Calculated properties

When Al2B2PN3 (#44) is calculated with PBE+D3(BJ) (remark: doubtful: the cell and its end members may not have kept one structure), the energy of mixing from AlBN2 and AlBP2 in the Imm2 structure is 65.75 meV/atom.